{"formula": "PrVO2S", "sg": "P4/mmm", "xc": "PBE", "spin polarization P close to the Fermi level [%]": 87.15, "largest local magnetic moment (spin contribution) [Bohr magnetons]": 2.155}
{"formula": "sodium zinc manganese oxide (Na2ZnMnO4)", "sg": "P-6m2", "xc": "PBE", "remark": "doubtful", "spin polarization P close to the Fermi level [%]": 94.64, "largest local magnetic moment (spin contribution) [Bohr magnetons]": 2.852}
{"formula": "barium strontium iridium oxide (Ba2SrIrO6)", "sg": "Fm-3m", "xc": "PBEsol", "remark": "not the ground state", "spin polarization P close to the Fermi level [%]": 28.01, "largest local magnetic moment (spin contribution) [Bohr magnetons]": 1.369}
{"formula": "HfMoWTiO8", "sg": "Pmmm", "xc": "revPBE", "spin polarization P close to the Fermi level [%]": 38.49, "largest local magnetic moment (spin contribution) [Bohr magnetons]": 1.432}